Simulation summary

crystal & space group & theory & remark & heat of formation [eV atom⁻¹] \\
\hline
In₃Ga₂AsSb₄ & No. 160 & revPBE+D3(BJ) & doubtful: it includes the strain energy of another functional's geometry & -0.05 \\
tantalum vanadium boride (Ta₃V₃B₄) & No. 10 & r2SCAN+D3(BJ)-ATM+SOC & doubtful: it includes the strain energy of another functional's geometry & -0.72 \\